| Crystal | System | Theory | Remark | Result |
|---|---|---|---|---|
| unsupported (100) nanosheet comprising 4 cationic layers of m-HfO₂ (P21/c) | unpassivated | HSE06 on r²SCAN+rVV10 geometries | not checked against measurements | E_surf (mean of both faces) 1.82 J m-2; E − E(bulk monoclinic P21/c) 771.0 meV per cation; magnitude of the vacuum-level offset between the two faces 0.00 eV |
| unsupported (1̄11) nanosheet comprising 2 cationic layers of m-ZrO₂ (P21/c) | H₂O coverage of 4 per 44 Å² on each side | r²SCAN+rVV10 | this method missed its lab check | E_surf (mean of both faces, relative to the crystal and free H2O at 0 K) -0.40 J m-2; E_ads per H₂O on the clean slab (negative if exothermic) -1.190 eV |